MACE-MPA-0 (machine-learned potential) predicts that orthorhombic Al₅ZnSc₆ (space group Cmmm) has a lowest Γ-point phonon frequency excluding acoustic modes (imaginary reported as negative) of 60.58 cm⁻¹.

GGA-PBEsol predicts that monoclinic LaTeO₄F (space group C2/m) has a lowest Γ-point phonon frequency excluding acoustic modes (imaginary reported as negative) of 47.66 cm⁻¹.

GGA-PBEsol gives trigonal NbTa₂ (space group P3̄m1) a lowest Γ-point phonon frequency excluding acoustic modes (imaginary reported as negative) of 97.35 cm⁻¹, a reflectance R at λ = 589 nm of 47.92 %, a 589 nm extinction coefficient of 2.608, a n at 193 nm of 1.087 and a 193 nm extinction coefficient of 2.872.

GGA-PBEsol gives tetragonal SnCu₄Au₄ (space group I4/m) a lowest Γ-point phonon frequency excluding acoustic modes (imaginary reported as negative) of 35.75 cm⁻¹.